TiMn2Co [F-43m] / r2SCAN / formation enthalpy -0.13 eV/atom
Ba2Mg6Sn3 [P-62m] / r2SCAN / V/N 29.8 Å³ per atom